Calculated properties

We ran DFT-r2SCAN on an Al vacancy in the near-interface region of SiO2 on polar-face Al0.25Ga0.75N (3.9 Å into Al0.25Ga0.75N from interface 2, N-polarity (000-1) face of Al0.25Ga0.75N touching SiO2, 4 bonds to N) (remark: one site in one model; a metastable level in HSE06; the defect moves or rebonds away from this site; not converged with the cell's size; a broken-symmetry spin state; the same calculation in HSE06 missed its lab check) and found that its (+2/+1) charge transition level above the VBM of Al0.25Ga0.75N is 0.17 eV.